Within r²SCAN, AsScSeY [R3m, No. 160] is found to have a principal EFG component Vzz at the Y site of -2.12 ×10²¹ V/m², an electric field gradient asymmetry η at the yttrium nucleus of 0.00, a principal EFG component Vzz at the Sc site of 0.15 ×10²¹ V/m², an electric field gradient asymmetry η at the scandium nucleus of 0.00, a magnitude of the Sc quadrupole coupling constant of 0.782 MHz and a highest-frequency Sc NQR line of 0.168 MHz.
Ca2Ni6GeC [R-3m] was studied in r²SCAN, where its principal EFG component Vzz at the C site equals 0.28 ×10²¹ V/m² and its electric field gradient asymmetry η at the carbon nucleus equals 0.00.
Within r²SCAN, La5NiSn2 [Pbam, No. 55] is found to have a principal EFG component Vzz at the Ni site of 1.89 ×10²¹ V/m², an electric field gradient asymmetry η at the nickel nucleus of 0.80, a magnitude of the Ni quadrupole coupling constant of 7.39 MHz, a highest-frequency Ni NQR line of 4.07 MHz, a principal EFG component Vzz at the Sn site of -5.39 ×10²¹ V/m² and an electric field gradient asymmetry η at the tin nucleus of 0.94.
Within r²SCAN, GaPd12Sc3 [P4/mmm, No. 123] is found to have a principal EFG component Vzz at the Ga site of -0.83 ×10²¹ V/m², an electric field gradient asymmetry η at the gallium nucleus of 0.00, a magnitude of the Ga quadrupole coupling constant of 3.43 MHz and a highest-frequency Ga NQR line of 1.72 MHz.